rev-vdW-DF2 run on PtPdSe2S2 (P2_1, no. 4) finished: cell length a = 5.628 Å, b-axis length = 7.792 Å, lattice parameter c = 5.741 Å, mass density = 6.907 g cm⁻³, mean nearest-neighbour distance = 2.309 Å, ∠(a, c) of the conventional cell = 90.09 deg
DFT (PBE) run on Cu2GaAlO4 (P2/m), at 2.5 GPa finished: distance from oxygen to the furthest atom in its first coordination sphere = 2.013 Å, change in cell volume = -1.591 %
PBEsol+D3 run on Na2SiO3 (Cmc2_1, no. 36), biaxial ε_∥ = +2.4%, (010) plane finished: total energy per atom referenced to zero strain = 4.771 meV per atom, ⟨σ_∥⟩ (tension positive) = 2.460 GPa
DFT (PBEsol) run on LiRu3Si2 (P6/mmm, no. 191) finished: N(E) within ~0.2 eV of E_F = 1.057 states/eV per atom, spin polarization near E_F = 3.78 %, highest spin magnetic moment among all atomic sites = 0.367 μ_B